First-principles data

At the B3LYP-D4/C-PCM level, the first transition state in the aqueous oxidation of the Ge-H bond of GeH(GeH3)(OH)-H (a cluster model of germanium) by H2O2 (3 further explicit waters, etchant at 1 mol/L, multistep oxidation; at this point: Ge-O forms and 2 H transfers) shows a Ge–H distance to the leaving group of 1.542 angstrom, a magnitude of the imaginary vibrational frequency of 181 cm^-1, a forming Ge–O bond distance of 2.162 angstrom and an attack angle relative to the bond to the leaving group of 86 degrees.
At the ωB97X-D3(BJ) level, the homogeneous gas reaction in which CuCl oxidatively adds GeH4 to afford CuH(GeH3)Cl (remark: a species has a lower, rearranged form; a species is a high-lying triplet, not what would really form) shows a product Ge-H distance for the bond that was broken of 3.93 angstrom, a Mayer bond order (MBO) of the cleaved Ge–H bond in the product of 0.02, a product Cu-Ge bond length (bond formed by the reaction) of 2.53 angstrom, a product Mayer bond order for the newly created Cu–Ge bond of 0.48, a product Cu-H bond length (bond formed by the reaction) of 1.52 angstrom and a product Mayer bond order for the newly created Cu–H bond of 0.77.
At the ωB97X-D3(BJ) level, the transition state for the gas-phase ligand-exchange reaction GeH2(CH2CH3)2 + Zn(C2H5)2 → GeH(CH2CH3)3 + ZnH(C2H5) (S = 0 pathway) shows a breaking Ge–H bond length of 1.91 angstrom, a Mayer bond order of the breaking Ge–H bond of 0.27, a breaking Zn–C bond length of 2.14 angstrom, a Mayer bond order of the breaking Zn–C bond of 0.55, a forming Ge–C bond length of 2.43 angstrom and a Mayer bond index for the forming Ge-C bond of 0.43.
According to ωB97X-D3(BJ), the gas-phase oxidative addition TaHCp2 + GeH4 → TaH2(GeH3)Cp2 has a product Ge-H distance for the bond that was broken of 2.48 angstrom, a Mayer bond order (MBO) of the cleaved Ge–H bond in the product of 0.03, a product Ta-Ge bond length (bond formed by the reaction) of 2.64 angstrom, a product Mayer bond order for the newly created Ta–Ge bond of 0.98, a product Ta-H bond length (bond formed by the reaction) of 1.75 angstrom and a product Mayer bond order for the newly created Ta–H bond of 0.86.